DFT results

DFT-HSE06 predicts that C incorporated on the Si sublattice adjacent to Ge incorporated on the Si sublattice (C_Si–Ge_Si) in beta-Si3N4 in No. 176 (charge +1, spin 1/2, about C1 symmetry, nucleus: Si with 4 N at 1.72 to 1.74 Å, 3.34 Å from the atom with the most spin) (remark: the isotropic part lacks core polarization) has an isotropic HFCC of ²⁹Si of 3.43 MHz and a ²⁹Si dipolar hyperfine coupling T (A∥ = a_iso + 2T) of -0.60 MHz. B3LYP-D4/C-PCM gives the cleavage of the Al–N bond by H3PO4 in water for the Al(NH2)2(NH3)-NHAl(NH2)2(NH3) cluster model of AlN (1 M etchant, 3 more waters treated explicitly, bond from the metal to the incoming group forms first) (remark: this method missed its lab check; the metal has fewer neighbors than in many solids, so may react far more easily than its film; the metal may hold too few waters; ωB97M-V's barriers on metals are below measured ones; forms with a further bridge, which can be much lower, were left out) a Gibbs energy change at 25 °C on going from the structure at the foot of the ωB97M-V barrier to the one at its top of 48.1 kJ/mol. DFT-HSE06 gives a Si vacancy with 3 added H atoms near the Si4O5N2/Si(001) interface (3.4 Å from interface 1 on the Si side) (remark: one site in one model; a nearby site is lower; a lower state of another sort isn't counted; not checked against measurements) a total energy gain from adding 3 free H atoms, charge state +1 throughout of 9.51 eV, a total energy gain from adding 3 free H atoms, charge state -1 throughout of 9.29 eV, an Eb(3 H), free-atom reference, positive if bound, EF at EV(Si) of 9.51 eV and a binding energy of 3 H atoms with respect to free atoms, positive for bound, Fermi level at the Si conduction-band edge of 9.29 eV. DFT-HSE06 gives the oxygen vacancy with an added fluorine atom near the interface of monoclinic HfO2(001) deposited on amorphous SiO2 (6.2 Å into the a-SiO2 from interface 1) (remark: one site in one model; this method missed its lab check) an E(+1/-1) − Ev, m-HfO2 of 4.44 eV. r2SCAN+rVV10 predicts that Ru incorporated on the Cd sublattice (Ru_Cd) in CdTe has a QTAIM charge of the Ru atom with the defect in the +2 charge state of 0.16 e, a QTAIM charge of the Ru atom with the defect in the +1 charge state of 0.18 e, a QTAIM charge of the Ru atom with the defect in the 0 charge state of 0.17 e and a QTAIM charge of the Ru atom with the defect in the -1 charge state of 0.14 e. DFT-PBEsol gives the band of the wag of H bonded to Ru and Si (2 modes per cell) at the reacting site before the step SiH2Cl* → SiH2* + Cl* (earlier: SiH2Cl2 dissociates at its bond to Cl) on bare Ru(0001) (1.0 nm² cell) (remark: such values missed their lab check in r2SCAN+rVV10; two H had left the Si atom beforehand, which the equation doesn't show) an intensity-weighted ⟨ν̃_harm⟩ of 316 cm⁻¹. r2SCAN+rVV10 predicts that orthorhombic Pca2_1 ZrO2:Sr (3.12% of cation sites) with compensating vacancies on 1.56% and additional uncompensated vacancies on 3.12% of the O sites (stress-free, Zr31SrO61 SQS supercell, one configuration) has an ECN(Sr) of 6.2, an average bond length of Sr of 2.443 Å, an ECN(Zr) of 6.4, an average bond length of Zr of 2.140 Å, an ECN(O) of 3.3 and an average bond length of O of 2.142 Å. rev-vdW-DF2 predicts that Ti_4 on fully CH3-terminated Si(111) (one CH3 on each top Si atom) (most stable structure located, not reacted with the substrate) (remark: the same calculation in r2SCAN+rVV10 missed its lab check; includes a change of depth between the clusters; a much lower form may have been missed; rests on an intact structure that is metastable against reacting with the surface; the flat form may be barely stable, or a saddle) has a fragmentation energy, N → 2 + 2 atoms, both fragments adsorbed of 1.92 eV. RPBE//r2SCAN+rVV10 predicts that the reaction Ga(C2H5)2* + F* + Zn(C2H5)2(g) → Ga(C2H5)3* + ZnF(C2H5)(g) at a top Ga atom (originally bonded to 5 F) on amorphous GaF3 (1.39 nm² cell) (remark: not checked against measurements; a state may be metastable; one site of one small amorphous model) has a reaction energy of the ligand's uptake of 0.11 eV. rev-vdW-DF2 gives the band of the bend of OH bonded to two Hf (the 3rd highest in wavenumber of 3 such; one mode per cell) at the reacting site after the step O-H* + HfCl4 → O-HfCl3* + HCl on hydroxylated monoclinic HfO2(-111), with 2.3 terminal OH and 2.3 bridging OH per nm² (1.3 nm² cell) (remark: such values missed their lab check in r2SCAN+rVV10; the product may have lower forms) a harmonic vibrational frequency of 763 cm⁻¹. DFT-r2SCAN predicts that diffusion of the pair of substitutional Mo and a vacancy on Ti sites along the (011) twin boundary in C54 TiSi2 (with a the shortest axis and c the longest) (remark: not checked against measurements) has a ΔE_seg (reference: same defect in bulk TiSi2, negative = segregation favored) of -0.41 eV. rev-vdW-DF2 predicts that CH3CH2CH2CH3 adsorbed on Al-terminated Ni2Al3(10-11) has a r_max(C–C), adsorbate-internal bonds of 1.53 Å. DD-PBE0 on HSE06 geometries gives La incorporated on the Zr sublattice (La_Zr) in baddeleyite (ZrO2) (charge +2, spin 3/2, about C1 symmetry, nucleus: Zr with 7 O at 2.03 to 2.33 Å, 9.43 Å from the atom with the most spin) (remark: a lower, rearranged state exists; the isotropic part lacks core polarization) an anisotropic component (A∥ − A_iso)/2 of the ⁹¹Zr hyperfine tensor of -1.44 MHz. LAK on r2SCAN geometries predicts that an O atom (bonded to 2 Ga and 1 Zn; 1.87 Å from the defect) at interstitial H (charge -1; as a hydroxyl; nearest metals Ga at 2.4 Å, Zn at 2.5 Å, Zn at 2.6 Å, Zn at 2.6 Å and Ga at 2.7 Å) in gallium zinc oxide (amorphous, 2 Ga per 1 Zn) (remark: such values missed their lab check; a learned potential made the glass; metals trap two of the electrons; includes a lasting rearrangement of the glass) has a ¹⁷O quadrupole coupling constant (C_Q) of 4.82 MHz. rev-vdW-DF2 gives the decomposition of SiCl2* to SiCl* + Cl* over Co/Si-terminated CoSi(100) in the presence of preadsorbed atomic oxygen (10.2 atoms/nm²) (cell cross-section 1.17 nm^2) (remark: the saddle has no imaginary mode on a rigid slab; the surface itself rearranges; counts from the reactant's rearranged layer; may include a further rebuilding of the surface) a ZPE correction to Ea,fwd of -0.01 eV. DFT-r2SCAN predicts that F-43m ZnTe containing 2.8×10²⁰ cm⁻³ of Cl_Te defects (1.56% of Te sites) (without spin-orbit coupling, r2SCAN+rVV10 cell size and shape kept as before doping, periodically spaced neutral dopants) (remark: the same calculation in HSE06 missed its lab check; the sampled k-points may miss some valleys) has an optical effective mass of electrons m*_opt of 0.235 m_0 and an intraband plasma frequency of 1.28 eV.